Q: What does r²SCAN give for USiSe(100) surface in I4/mmm (3.9 Å thin film)?
A: The work function is 4.90 eV.

Q: What does SCAN+rVV10 give for AuAg2S2(101) surface in I4/mmm (3.6 Å thin film)?
A: The work function is 5.96 eV.